Simulation summary

Q: What does PET-OMat-S (machine-learned potential) give for MoNbAl$_{2}$ in No. 123 (remark: doubtful: the cell is unstable against strain in DFT)?
A: The second-order elastic constant C$_{11}$ is 158.8 GPa, the second-order elastic constant C$_{12}$ is 219.0 GPa, the second-order elastic constant C$_{13}$ is 110.8 GPa, the second-order elastic constant C$_{33}$ is 237.4 GPa and the second-order elastic constant C$_{44}$ is 87.22 GPa.